DFT (PBEsol) run on Hf2Pt2GeSn (R3m) (remark: without LO-TO splitting) finished: top zone-centre optical mode = 190 cm⁻¹
DFT (PBEsol) run on SrTiN2 (P4/nmm) finished: E_form = -1.52 eV atom⁻¹